- N3≡Ga• dangling bond near the SiO2/Al0.25Ga0.75N polar-face interfaces, 0.6 Å into the Al0.25Ga0.75N from interface 1, the metal face, (0001), of Al0.25Ga0.75N against SiO2, total charge 0, reaction: among the atoms of Ga• + HF, a step that breaks O-H and forms O-H: HISS (remark: one path at one site in one model; not checked against measurements) relative energy of the final state (zero: separated neutral dangling bond and HF gas molecule) -0.63 eV, asymptotic reaction energy (separated reactants to separated products) 0.47 eV
- a Ge dangling bond (backed by three Ge) near the interface of GeO2 on Ge(001), 0.9 Å into the Ge from interface 1, total charge 0, reaction: Ge• + HF → Ge-F + H: r²SCAN (remark: one path at one site in one model; may include a change elsewhere in the stack; the end is hardly a minimum; not checked against measurements) relative energy of the final state (zero: separated neutral dangling bond and HF gas molecule) 1.51 eV
- Si dangling bond back-bonded to three Si atoms near the Al2O3/Si(001) interface, 0.5 Å into the Si from interface 2, the lower (001) face of Si against Al2O3, total charge 0, reaction: Si• + HF → Si-F + H: RPBE (remark: one path at one site in one model; the released atom ends up bonded, not free; an end point may not be fully relaxed; the path dips below its end; the products have a lower arrangement; not checked against measurements) relative energy of the final state (zero: separated neutral dangling bond and HF gas molecule) -0.20 eV